Calculated properties

Formula  Case  Functional  Remark  Result
amorphous mixed oxide of indium, gallium and zinc in the atomic proportions 10:1:1  Zn atom (bonded to 4 O; 2.83 Å from the defect) at an O vacancy holding one H (charge -1; as H on metal; the missing O was bonded to 3 In; nearest metals Ga at 1.6 Å, In at 2.1 Å, In at 2.1 Å, In at 2.2 Å and In at 3.9 Å)  HSE06 on r²SCAN geometries  such values missed their lab check; a learned potential made the glass; it may ionize in a larger cell; metals trap two of the electrons, and in HSE06 such forms are almost never as stable as charge +1  quadrupole coupling C_Q of ⁶⁷Zn 22.8 MHz
amorphous In-Zn oxide (In:Zn = 1:5)  Zn atom (bonded to 4 O at 1.94 to 1.98 Å) (the higher in coupling of 2 such), defect-free, quenched sample 1  r2SCAN  such values missed their lab check; a learned potential made the glass  quadrupole coupling C_Q of ⁶⁷Zn 11.6 MHz; field-gradient asymmetry η 0.39
amorphous mixed oxide of indium, gallium and zinc in the atomic proportions 5:1:3  Zn atom (bonded to 5 O; to 4 O without the defect; 2.86 Å from the defect) at interstitial H (charge -1; as a hydroxyl; nearest metals Zn at 2.7 Å, In at 2.8 Å, In at 2.8 Å, In at 2.8 Å and Zn at 2.9 Å)  LAK on r²SCAN geometries  such values missed their lab check; a learned potential made the glass; it may ionize in a larger cell; metals trap two of the electrons, and in HSE06 such forms are almost never as stable as charge +1; includes a lasting rearrangement of the glass  quadrupole coupling C_Q of ⁶⁷Zn -12.0 MHz
amorphous In-Zn oxide (In:Zn = 1:1)  Zn atom (bonded to 4 O; 3.37 Å from the defect) at an O vacancy holding one H (charge +1; as H on metal; the missing O was bonded to 3 In and 1 Zn; nearest metals Zn at 1.9 Å, In at 2.2 Å, In at 2.6 Å, In at 2.7 Å and Zn at 2.7 Å)  r2SCAN  such values missed their lab check; a learned potential made the glass  quadrupole coupling C_Q of ⁶⁷Zn -28.1 MHz; field-gradient asymmetry η 0.85